Simulation summary

Compound & Space group & System & Theory & Result \\
\hline
C$_{10}$H$_8$N$_2$S & P-1 & at a pressure of 3 GPa & TM & m$_e$* 2.40 m_e \\
LuCuP$_2$ (lutetium copper phosphide) & P4/nmm & - & DFT (PBEsol) & E$_{form}$ -0.92 eV/atom \\